DFT results

[r²SCAN] Zr2S (space group Pnnm): formation energy = -1.2 eV/atom
[r²SCAN] SrNH (space group Pnma): formation energy = -0.8 eV/atom
[r²SCAN+rVV10] cubic BaCl2 (space group Fm-3m): formation energy = -3.0 eV/atom [experimental value: BaCl2 (Pnma): formation enthalpy -860 kJ/mol, or -2.97 eV/atom (standard enthalpy, from Born-Haber cycle data)]
[r²SCAN] CuMg₂GaSe₄ (space group No. 121): formation energy = -1.0 eV/atom
[r²SCAN] La₃Si₂O₈Cl (space group No. 15): formation energy = -3.5 eV/atom
[r²SCAN] orthorhombic BaNi₂P₄: formation energy = -0.8 eV/atom
[r²SCAN] Ba₄Bi₂O₉ (space group No. 2): formation energy = -2.2 eV/atom
[r²SCAN] Li3As (space group P63/mmc): formation energy = -0.8 eV/atom [experimental value: formation enthalpy -340 kJ/mol]